Computed values

Formula	Symmetry	System	experiment	Method	Remark	Electron work function [eV]
AlB2	-	(10-11) film, about 12 Å thick, with Mg for the outermost Al	-	DFT (PBE)	-	3.9
FeB-type HfSi (1 0 0) surface	#62	3.4 Å thick	-	RPBE	-	2.5
HfNi2Si2 (1 0 0) surface	#139	9.3 Å thick	-	WC	-	4.5
Au3Mg2	P-3m1	(0001) surface, 11.2 Å film	-	DFT (r2SCAN)	-	3.6
YIn3	-	film, in (111) orientation,, around 11 angstroms thick, outermost indium swapped out for lead	-	HSEsol	doubtful: this k-mesh is coarse for a metal	3.7
Sb2SeTe2	-	P substituting for Te (3-fold site) in a sheet, 1 in 14	-	DFT (PBEsol)	doubtful	4.9
PtPdSi	C2/m	(010) surface, 5.9 Å film	-	DFT (PBEsol)	-	4.9
MgPb	C2/m	(100) surface, 5.5 Å film	-	DFT (PBEsol)	-	4.0
hexagonal close-packed Ru (10-10) surface	-	11.6 Å thick	work function 4.6 eV (single crystal, (10-10) face, recommended from several methods)	PW91	-	4.6
V2CN (1 1 0) surface	#123	6.2 Å thick	-	DFT (r2SCAN)	-	4.0
Li3Ag (0001) surface	#194	9.3 Å thick	-	WC	-	3.1
Ta4ZnNiSe10	-	nanosheet	-	DFT (PBEsol)	doubtful	4.8